Computed values

Q: What does DFT-HSE06 give for a (0001) film of CrAl3 (about 9 Å thick, with Zn for the outermost Al)?
A: The WF is 4.35 eV.

Q: What does DFT-HSE06 give for the (11-20) face of Bi₂YLa [R-3m] (film thickness 11.3 Å) (remark: doubtful: it includes the strain energy of another functional's geometry)?
A: The γ_surf is 0.99 J m-2.

Task: estimate the r2SCAN+D3(BJ) result for neutral Sn_{Ge} (site 7 of 9) in Sn₅Ge₉Si₂ [Cm] (supercell of 48 atoms).
Answer: DOS near E_F (about ±0.4 eV) 0.075 states/eV per atom

Task: estimate the DFT-r2SCAN result for AgPdSrBa [C2].
Answer: average volume per atom 31.3 Å³/atom

Task: estimate the r2SCAN+D3(BJ)-ATM result for TiIrCuAl [F-43m].
Answer: ΔE_f -0.73 eV/atom

Q: What does DFT-PBEsol give for neutral V_{O} in RuScSr₂O₆ [R-3] (30-atom cell, μ_i = μ_i(pure element)) (remark: not the ground state)?
A: The defect formation energy is 3.71 eV.

Q: What does TM give for neutral Heᵢ in Pt₁₂NbTi₃ [P4/mmm] (supercell of 32 atoms)?
A: The DOS near E_F (about ±0.4 eV) is 0.857 states/eV per atom.

Task: estimate the PET-OMat-S+D3(BJ) (machine-learned potential) result for a neutral Te vacancy (next to 1 Mg and 3 Zn) in MgZnTe2 [Pnma] (32-atom cell, from the pure elements).
Answer: defect formation energy 2.68 eV

Task: estimate the PET-OMat-S+D3(BJ) (machine-learned potential) result for PtSnTiS₄Se₂ [Cm] (remark: doubtful: it relaxed to a cell whose proportions differ from the given one's by over 8%).
Answer: shear modulus (VRH average) 27.83 GPa, modulus of elasticity (Hill average) 69.13 GPa, highest Gamma-point phonon wavenumber of the calculated cell 408.9 cm^-1, mixing enthalpy with respect to Cm Sn₂PtS₄Se₂ and Cm Ti₂PtS₄Se₂ 17.23 meV per atom and Poisson's ratio ν_H in the Hill approximation 0.242

Q: What does r2SCAN+D3(BJ) give for a freestanding sheet of Mo₃TaS₄Se₄ [Pm] (thickness of 2 layers)?
A: The DOS near E_F (about ±0.2 eV) is 0.282 states/eV per atom.

Q: What does r2SCAN+D4 give for AsSb₅ [Cm]?
A: The DOS near E_F (about ±0.4 eV) is 0.127 states/eV per atom.

Q: What does N12 give for Na_{Ga} (site 1 of 2) in monoclinic digallium trisulfide [Cc] (6.25% Na substitution)?
A: The calculated largest gap near E_F is 1.038 eV and the calculated electronic gap between occupied and empty levels is 1.038 eV.
As measured, undoped Ga2S3 (α, monoclinic, Cc) has an optical gap of 3.44 eV.

Q: What does vdW-DF-cx give for neutral V_{Al} (next to 4 Co and 4 Ni) in Al₃NiCo₂ [P4/mmm] (supercell of 24 atoms)?
A: The DOS near E_F (about ±0.4 eV) is 0.498 states/eV per atom.

Q: What does r2SCAN+rVV10+SOC give for neutral V_{Ga} (site 1 of 2) in GaInScN₃ [C2] (36-atom cell, μ_i = μ_i(pure element)) (remark: doubtful: it includes the strain energy of another functional's geometry)?
A: The defect formation energy is 5.45 eV.

Q: What does DFT-PBEsol give for a (010) film of BaRh2In5 (about 8 Å thick (on the ordered crystal's own axes), with Ga for the outermost In)?
A: The ⟨d_NN⟩ is 2.613 Å, the vertical height h between the lowest and highest atoms is 6.141 Å and the nearest-neighbour distance from a substitution site to the rest of the slab is 2.415 Å.

Task: estimate the vdW-DF-C09 result for a neutral Nb vacancy (next to 6 N) in Nb2CN [P-6m2] (32-atom cell, from the pure elements) (remark: doubtful: it includes the strain energy of another functional's geometry).
Answer: defect formation energy 3.84 eV